DFT results

LaNiZn2Ga (space group P4/mmm) by r2SCAN meta-GGA => La 5d orbital occupancy per atom 2.8, normalized first moment of the occupied La 5d projected density of states about E$_F$ -2.07 eV, La 4f orbital occupancy per atom 0.1, normalized first moment of the occupied La 4f projected density of states about E$_F$ -1.98 eV, Ni 3d orbital occupancy per atom 9.0, normalized first moment of the occupied Ni 3d projected density of states about E$_F$ -2.44 eV
IrAu2Sn4 (space group C2/m) by r2SCAN meta-GGA => Sn 5p orbital occupancy per atom 2.5, normalized first moment of the occupied Sn 5p projected density of states about E$_F$ -3.29 eV
Y2Ru2Ga2C (space group C2/m) by r2SCAN meta-GGA => Ga 4p orbital occupancy per atom 2.3, normalized first moment of the occupied Ga 4p projected density of states about E$_F$ -2.45 eV, C 2p orbital occupancy per atom 3.0, normalized first moment of the occupied C 2p projected density of states about E$_F$ -4.46 eV
orthorhombic Ba$_2$H$_3$F (space group Pmc2$_1$) by r2SCAN meta-GGA => Ba 5p orbital occupancy per atom 6.0, centre of gravity of the occupied Ba 5p states with respect to the top of the valence band -11.24 eV, H 1s orbital occupancy per atom 1.7, centre of gravity of the occupied H 1s states with respect to the top of the valence band -0.64 eV, F 2p orbital occupancy per atom 5.8, centre of gravity of the occupied F 2p states with respect to the top of the valence band -3.66 eV
tetragonal LaMnCoP$_2$ (space group I$\bar{4}$m2) by r2SCAN meta-GGA => La 5d orbital occupancy per atom 2.2, La 4f orbital occupancy per atom 0.2, normalized first moment of the occupied La 4f projected density of states about E$_F$ -2.01 eV, Mn 3d orbital occupancy per atom 5.8, normalized first moment of the occupied Mn 3d projected density of states about E$_F$ -2.74 eV, Co 3d orbital occupancy per atom 7.9
triclinic Tb$_2$Cu(SO$_4$)$_2$(TeO$_3$)$_2$ (space group P$\bar{1}$) by r²SCAN+U => Te 5p orbital occupancy per atom 1.9, centre of gravity of the occupied Te 5p states with respect to the top of the valence band -3.95 eV, S 3p orbital occupancy per atom 1.2, centre of gravity of the occupied S 3p states with respect to the top of the valence band -6.53 eV, O 2p orbital occupancy per atom 4.9, centre of gravity of the occupied O 2p states with respect to the top of the valence band -2.87 eV
orthorhombic Sc$_6$MgCu$_5$ (space group Cmmm) by r2SCAN meta-GGA => Sc 3d orbital occupancy per atom 2.0, normalized first moment of the occupied Sc 3d projected density of states about E$_F$ -1.73 eV, Cu 3d orbital occupancy per atom 9.7, normalized first moment of the occupied Cu 3d projected density of states about E$_F$ -3.30 eV
orthorhombic Ba$_3$Ag$_2$In$_3$ (space group Cmcm) by r2SCAN meta-GGA => Ba 5p orbital occupancy per atom 6.0, normalized first moment of the occupied Ba 5p projected density of states about E$_F$ -14.00 eV, Ag 4d orbital occupancy per atom 9.8, normalized first moment of the occupied Ag 4d projected density of states about E$_F$ -4.75 eV, In 5s orbital occupancy per atom 1.6, normalized first moment of the occupied In 5s projected density of states about E$_F$ -5.21 eV
trigonal La$_3$Ga$_5$HfO$_{14}$ (space group P321) by r2SCAN meta-GGA => Ga 4p orbital occupancy per atom 0.8, centre of gravity of the occupied Ga 4p states with respect to the top of the valence band -2.87 eV, Hf 5d orbital occupancy per atom 1.7, centre of gravity of the occupied Hf 5d states with respect to the top of the valence band -2.66 eV, O 2p orbital occupancy per atom 4.9, centre of gravity of the occupied O 2p states with respect to the top of the valence band -1.66 eV
tetragonal Sr$_2$Pd$_4$ZnGa$_3$ (space group P$\bar{4}$m2) by r2SCAN meta-GGA => Pd 4d orbital occupancy per atom 9.4, normalized first moment of the occupied Pd 4d projected density of states about E$_F$ -3.35 eV, Zn 3d orbital occupancy per atom 10, normalized first moment of the occupied Zn 3d projected density of states about E$_F$ -7.39 eV, Ga 4s orbital occupancy per atom 1.4, normalized first moment of the occupied Ga 4s projected density of states about E$_F$ -6.52 eV
orthorhombic Sr$_3$IrZn$_2$ (space group Pnma) by r2SCAN meta-GGA => Ir 5d orbital occupancy per atom 8.8, normalized first moment of the occupied Ir 5d projected density of states about E$_F$ -2.15 eV, Zn 3d orbital occupancy per atom 10, normalized first moment of the occupied Zn 3d projected density of states about E$_F$ -7.35 eV
Ag2HgGeTe2S2 (space group Fmm2) by r²SCAN+rVV10 => Ag 4d orbital occupancy per atom 9.8, normalized first moment of the occupied Ag 4d projected density of states about E$_F$ -4.02 eV, Hg 5d orbital occupancy per atom 10, normalized first moment of the occupied Hg 5d projected density of states about E$_F$ -7.31 eV, Ge 4s orbital occupancy per atom 1.3, normalized first moment of the occupied Ge 4s projected density of states about E$_F$ -10.44 eV
La3Ga2Si4 (space group C2/m) by r2SCAN meta-GGA => Ga 4p orbital occupancy per atom 2.1, normalized first moment of the occupied Ga 4p projected density of states about E$_F$ -3.52 eV, Si 3p orbital occupancy per atom 2.8, normalized first moment of the occupied Si 3p projected density of states about E$_F$ -3.72 eV
Sc2NbRh5B2 (space group P4/mbm) by r2SCAN meta-GGA => Sc 3d orbital occupancy per atom 1.7, normalized first moment of the occupied Sc 3d projected density of states about E$_F$ -3.05 eV, Nb 4d orbital occupancy per atom 4.0, normalized first moment of the occupied Nb 4d projected density of states about E$_F$ -3.52 eV, Rh 4d orbital occupancy per atom 8.2, normalized first moment of the occupied Rh 4d projected density of states about E$_F$ -3.60 eV
hexagonal Ho$_6$CoTe$_2$ (space group P$\bar{6}$2m) by r²SCAN+rVV10 => Te 5p orbital occupancy per atom 4.3, normalized first moment of the occupied Te 5p projected density of states about E$_F$ -4.50 eV
tetragonal MnRhPtIn (space group I$\bar{4}$m2) by r2SCAN meta-GGA => In 5s orbital occupancy per atom 1.2, normalized first moment of the occupied In 5s projected density of states about E$_F$ -6.82 eV, In 5p orbital occupancy per atom 2.3, normalized first moment of the occupied In 5p projected density of states about E$_F$ -4.07 eV
hexagonal Nb$_2$V$_3$Ge (space group P6$_3$/mmc) by r2SCAN meta-GGA => Ge 4p orbital occupancy per atom 3.1, normalized first moment of the occupied Ge 4p projected density of states about E$_F$ -3.62 eV
orthorhombic Mn$_5$Fe$_5$Si$_2$C$_2$ (space group Cmcm) by r2SCAN meta-GGA => Mn 3d orbital occupancy per atom 5.7, normalized first moment of the occupied Mn 3d projected density of states about E$_F$ -2.82 eV, Fe 3d orbital occupancy per atom 6.8, normalized first moment of the occupied Fe 3d projected density of states about E$_F$ -2.78 eV, Si 3p orbital occupancy per atom 3.3, normalized first moment of the occupied Si 3p projected density of states about E$_F$ -4.57 eV
YAu2ZnGa2 (space group P-3m1) by r2SCAN meta-GGA => Y 4d orbital occupancy per atom 2.2, normalized first moment of the occupied Y 4d projected density of states about E$_F$ -2.57 eV, Au 5d orbital occupancy per atom 9.6, normalized first moment of the occupied Au 5d projected density of states about E$_F$ -5.40 eV, Zn 3d orbital occupancy per atom 10, normalized first moment of the occupied Zn 3d projected density of states about E$_F$ -7.79 eV
monoclinic Cs$_3$NaU$_2$S$_6$ (space group C2/m) by r²SCAN+rVV10 => Cs 5p orbital occupancy per atom 5.9, normalized first moment of the occupied Cs 5p projected density of states about E$_F$ -9.67 eV, U 6d orbital occupancy per atom 2.4, U 5f orbital occupancy per atom 2.9, normalized first moment of the occupied U 5f projected density of states about E$_F$ -1.16 eV, S 3p orbital occupancy per atom 4.8
tetragonal Fr$_3$ZnBr$_5$ (space group I4/mcm) by r²SCAN+rVV10 => Zn 3d orbital occupancy per atom 10, centre of gravity of the occupied Zn 3d states with respect to the top of the valence band -5.55 eV, Br 4p orbital occupancy per atom 5.7, centre of gravity of the occupied Br 4p states with respect to the top of the valence band -1.13 eV
orthorhombic La$_2$MgZnTe$_5$ (space group Cmc2$_1$) by r²SCAN+rVV10 => La 5d orbital occupancy per atom 1.9, La 4f orbital occupancy per atom 0.2, centre of gravity of the occupied La 4f states with respect to the top of the valence band -1.52 eV, Zn 3d orbital occupancy per atom 10, centre of gravity of the occupied Zn 3d states with respect to the top of the valence band -7.02 eV, Te 5s orbital occupancy per atom 1.8
hexagonal Ti$_4$ZnAlN$_2$ (space group P$\bar{6}$m2) by r2SCAN meta-GGA => N 2p orbital occupancy per atom 4.1, normalized first moment of the occupied N 2p projected density of states about E$_F$ -5.54 eV
Ag2CuBr6 (space group P21/c) by r²SCAN+U+rVV10 => Ag 4d orbital occupancy per atom 9.6, normalized first moment of the occupied Ag 4d projected density of states about E$_F$ -3.63 eV, Cu 3d orbital occupancy per atom 9.5, normalized first moment of the occupied Cu 3d projected density of states about E$_F$ -3.66 eV, Br 4p orbital occupancy per atom 5.4, normalized first moment of the occupied Br 4p projected density of states about E$_F$ -2.35 eV